WC gives hexagonal BaPdP (space group No. 194) a bulk modulus B of 79 GPa.